Formula; System; Theory; Remark; Result
reaction Cu(hfac)2* → Cu(CF3C(O)CC(CF3)O)(hfac)* + H* on Al-terminated θ-CuAl2(001) precovered with 1.6 CH3CH(CH2)CH3 per nm²; 1.83 nm² cell, hfac: hexafluoroacetylacetonate; rev-vdW-DF2; "this method missed its lab check on clean surfaces' barriers; the surface itself rearranges; an adsorbed state may be short-lived; it may split as it lands; the layer has a lower arrangement that the search missed; the layer rearranges into a lower form than its reference"; activation barrier from the adsorbed reactant 2.28 eV
corundum (aluminum oxide); Si dopant on an Al site next to interstitial O (Si_Al–O_i), charge 0, spin 1/2, about C1 symmetry, nucleus: O with 3 Al at 1.83 to 1.94 Å and 1 O at 1.89 Å, 1.89 Å from the atom with the most spin; r2SCAN on HSE06 geometries; "this charge is never the stable one; in a test radical the isotropic part was over 25% off the all-electron value"; "isotropic ¹⁷O hyperfine coupling a -86.7 MHz; axial ¹⁷O hyperfine coupling b (A∥ = a + 2b) -79.9 MHz"
the gas-phase ligand exchange TaH2I3 + SiH4 → TaH3I2 + SiH3I; -; transition-state theory with Eckart tunneling on PW6B95-D3(BJ)//ωB97X-D3(BJ); not checked against measurements; "log10 of the rate constant in cm³ molecule⁻¹ s⁻¹ (100 °C, high-pressure limit) -23.9; log10 of the rate constant in cm³ molecule⁻¹ s⁻¹ (200 °C, high-pressure limit) -21.8; log10 of the rate constant in cm³ molecule⁻¹ s⁻¹ (300 °C, high-pressure limit) -20.3; log10 of the rate constant in cm³ molecule⁻¹ s⁻¹ (400 °C, high-pressure limit) -19.3"
anatase TiO2 with 2 In for Ti and 1 Mo for Ti in 16 formula units; lowest arrangement found, stress-free, space group P-4m2, the ideal anatase cell's axes a ≤ b, single domain at 0 K and fixed strain; DFT (LDA); "the same calculation in r2SCAN+rVV10 missed its lab check; a very soft mode makes the permittivity uncertain along one axis; functionals disagree over twofold along one direction; functionals disagree on whether it's polar"; "mean static permittivity 256; static permittivity along a 373; static permittivity along b 373; static permittivity along c 22.6"